Simulation summary

[HSE12] Ta4AlC3 (P63/mmc), W substituting for Ta (3-fold site), 3.12% W: density of states N(E) averaged over approximately EF ± 0.4 eV = 0.252 states/eV per atom
[HLE17] Al (I4/mmm) (remark: doubtful): density of states N(E) averaged over approximately EF ± 0.4 eV = 0.380 states/eV per atom
[r²SCAN] Fe5As (Cmmm), (010) face, 11.8 Å slab (remark: doubtful): work function Φ = 4.71 eV
[PBEsol] Ni3CoTi4Si4 (Pm): formation energy per atom = -0.90 eV atom⁻¹
[PET-OMAD-S+D3(BJ) (machine-learned potential)] BaSb2P (C2/m), neutral Sb-on-P antisite, 32-atom cell, from the pure elements: energy of formation = 0.24 eV
[vdW-DF-cx] Sn6Ge14As (Cm), close pair: density of states N(E) averaged over approximately EF ± 0.4 eV = 0.130 states/eV per atom
[vdW-DF-cx] Al5CoHf (P4/mmm), V(Al)⁰ (11-fold site), 28-site supercell: density of states N(E) averaged over approximately EF ± 0.4 eV = 0.354 states/eV per atom
[SG4] GaInCu2S4 (I-42m): bulk modulus B = 82 GPa
[r²SCAN] PtRhW (I4mm): lattice parameter a = 2.771 Å, c lattice constant = 11.68 Å, density ρ = 17.85 g/cm³, mean NN distance = 2.695 Å, shortest interatomic contact = 2.664 Å
[PBEsol] Au12Ag3Al (P4/mmm), In substituting for Au (site 2 of 5), 1 in 24 (remark: doubtful): substitution energy = 0.28 eV
[rev-vdW-DF2] AlTi (P3m1), Nb(Ti) (site 1 of 5), 1-in-20 replacement (remark: doubtful: it includes the strain energy of another functional's geometry): substitution energy = 0.30 eV
[AM05] CuNb6P2 (P-62m): cell volume per atom = 15.6 Å³/atom